Calculations on the band of the twist of NH2 bonded to Hf and Si (the higher in wavenumber of 2 such; one mode per cell) at the reacting site after the step N-H* + HfCl4 → N-HfCl3* + HCl on α-cristobalite SiO2(101) with 4.9 NH2 per nm² (1.6 nm² cell) with rev-vdW-DF2 (remark: not checked against measurements; one of several forms of this termination; the product may have lower forms) yield an infrared intensity per cell for polarization perpendicular to the surface of 8.0 km/mol.